Computed values

Within HSE03, Zn5Ge in No. 12 is found to have a DOS within ~0.2 eV of EF of 0.263 states/eV per atom.
HfTiVN3 in P3m1 was studied in MS-PBEl, where its DOS within ~0.2 eV of EF equals 0.492 states/eV per atom.
Ti4RuAlN2 in No. 187 was studied in r²SCAN, where its DOS within ~0.2 eV of EF equals 0.559 states/eV per atom.
Within vdW-DF2, Ga2Al2N3P in No. 156 is found to have a DOS within ~0.2 eV of EF of 0.053 states/eV per atom.
CmPd2 in No. 227 was studied in HSE (remark: not the ground state), where its DOS within ~0.2 eV of EF equals 0.303 states/eV per atom, its spin polarisation in the vicinity of the Fermi level equals 21.79 % and its largest atomic spin magnetic moment equals 6.982 Bohr magnetons.
LaCuZnGa2 in No. 119 was studied in HSE12+SOC, where its DOS within ~0.2 eV of EF equals 0.294 states/eV per atom.
GaScSeTe2 in No. 166 was studied in r2SCAN+rVV10+SOC, where its DOS within ~0.2 eV of EF equals 0.293 states/eV per atom.
SnWO5 in No. 38 (lattice fixed to that of IrWO5) was studied in rMS-RPBEl, where its DOS within ~0.2 eV of EF equals 0.128 states/eV per atom.
Within r2SCAN+D3(BJ)-ATM, Ca2MgPd2 in No. 71 ((001) biaxial strain, ε = +0.8%) is found to have a DOS within ~0.2 eV of EF of 0.400 states/eV per atom, a strain energy of 1.081 meV/atom and a mean biaxial stress (tension positive) of 0.945 GPa.
Within rSCAN, Li2RhGa in No. 216 is found to have a DOS within ~0.2 eV of EF of 0.316 states/eV per atom and a Fermi-surface average of vF of 8.104 10⁵ m/s.
Within vdW-DF, NiInCu2 in No. 119 (remark: doubtful: it relaxed to a cell whose proportions differ from the given one's by over 8%) is found to have a DOS within ~0.2 eV of EF of 0.468 states/eV per atom and a Fermi-surface average of vF of 7.551 10⁵ m/s.
Within DFT-LDA, In2Pb in No. 12 is found to have a DOS within ~0.2 eV of EF of 0.423 states/eV per atom.
WNiB in No. 63 (lattice fixed to that of TaNiB) was studied in HSE, where its DOS within ~0.2 eV of EF equals 0.369 states/eV per atom.
Within rev-vdW-DF2, CrB-type niobium monoboride in No. 63 (applied [001]–[010] shear of +4.5%) is found to have a DOS within ~0.2 eV of EF of 0.243 states/eV per atom, a Fermi-surface average of vF of 5.869 10⁵ m/s, a strain energy of 13.53 meV/atom and a σ_shear of 8.320 GPa.
Within OFR2, SrCaLa4In2N2 in I4/mmm (+3.6% uniaxial strain along [110]) is found to have a DOS within ~0.2 eV of EF of 0.459 states/eV per atom, a strain energy of 10.25 meV/atom and a uniaxial stress σ (positive in tension) of 3.478 GPa.
Within DFT-LDA, AuSi in No. 62 (lattice fixed to that of AuAl) is found to have a DOS within ~0.2 eV of EF of 0.378 states/eV per atom.
Pd4Cu in I4/mmm was studied in AM05 (remark: doubtful), where its DOS within ~0.2 eV of EF equals 1.773 states/eV per atom.
Rh2GaGe in Fm-3m (on the lattice of Co2GaGe) was studied in r²SCAN, where its DOS within ~0.2 eV of EF equals 0.781 states/eV per atom and its Fermi-surface average of vF equals 2.994 10⁵ m/s.
Ti2CrMn2Fe in C2/m was studied in EV93 (remark: doubtful), where its DOS within ~0.2 eV of EF equals 0.793 states/eV per atom, its spin polarisation in the vicinity of the Fermi level equals 9.87 % and its largest atomic spin magnetic moment equals 1.875 Bohr magnetons.
ZrWN in Imma was studied in DFT-LDA, where its DOS within ~0.2 eV of EF equals 0.423 states/eV per atom.
Within GGA-PBEsol, VZr2TiN4 in Cmmm is found to have a DOS within ~0.2 eV of EF of 0.435 states/eV per atom, a spin polarisation in the vicinity of the Fermi level of -6.08 %, a shear modulus (VRH average) of 171.2 GPa, an E_VRH of 423.3 GPa, a largest atomic spin magnetic moment of 1.021 Bohr magnetons and a ν_VRH of 0.236.
Within HSE, Ta2WRu in No. 225 (remark: doubtful) is found to have a DOS within ~0.2 eV of EF of 0.167 states/eV per atom and a Fermi-surface average of vF of 5.617 10⁵ m/s.
Within DFT-LDA, Ca2ScC3 in No. 71 is found to have a DOS within ~0.2 eV of EF of 0.334 states/eV per atom.
Within GGA-PBEsol, FePtF6 in No. 148 is found to have a DOS within ~0.2 eV of EF of 0.292 states/eV per atom, a spin polarisation in the vicinity of the Fermi level of -99.98 %, a shear modulus (VRH average) of 23.09 GPa, an E_VRH of 54.83 GPa, a second-order elastic constant C11 of 52.39 GPa and a second-order elastic constant C12 of -1.67 GPa.